thionyl fluoride (P2_1/c) by HSE06 -> calculated minimum direct band gap 6.95 eV
AuBPd4 (C2/c), (1 0 0)-oriented surface by RPA, on RPBE's structures -> RPA adsorption energy of CO -0.99 eV